Computed values

| crystal | theory | remark | conduction-band offset (second layer minus the first layer) [eV] |
|---|---|---|---|
| SrSnO3/CaHf0.75Ti0.25O3 on SrSnO3(001) | a dielectric-dependent hybrid + SOC | this method failed a lab check: barrier for electrons | 1.025 |
| NaxAg1−xTaO3 (x = 0.5)/NaTaO3 heterojunction, pseudomorphic on NaTaO3(001) | a dielectric-dependent hybrid + SOC | this method failed a lab check: barrier for electrons | 0.136 |